First-principles data

low-cristobalite SiO2(101) (single-silanol coverage: 4.9 nm⁻²), band of the Si-H stretch of SiH2 bonded to two O (2 modes per cell) at the reacting site after the step O-SiH2I* + H2O → O-SiH2(OH)* + HI (earlier: SiH2I2 binds at O-H and loses I as HI), in-plane cell area of 1.6 nm²
functional: r²SCAN+rVV10
remark: not checked against measurements; the product may have lower forms
IR intensity per cell with the field normal to the surface: 55 km/mol